Calculations on the etch step (*Ge)(*GeH)Ge(OH)2 + H2O(g) + H2O(g) → (*Ge)Ge(OH)3 + *GeH2 + H2O(g) (H2O breaking the Ge-Ge chain bond, with a second H2O as the proton's relay; once the site has reacted with 1 H2O) on Ge(110), with one H on each top Ge atom (1.36 nm² cell) with r2SCAN+rVV10 yield a length of the newly formed Ge–O bond in the product of 1.79 Å and a length of the newly formed Ge–H bond in the product of 1.52 Å.